- chd adsorbed on Si-terminated tetragonal MoSi2(112), chd: 1,3-cyclohexadiene: optB88-vdW//rev-vdW-DF2 (remark: the same calculation in rev-vdW-DF2 missed its lab check) E_ads (negative if bound) -2.01 eV, ΔE_f [CH4(g)/H2(g) reference] 4.49 eV